Simulation summary

Formula  Functional  Remark  Formation energy (reference species: CH$_4$(g), H$_2$(g)) [eV]
CH$_3$CCCCH$_3$ adsorbed on the Al/Rh-terminated RhAl(110) surface  RPBE//rev-vdW-DF2  the same calculation in rev-vdW-DF2 missed its lab check  6.97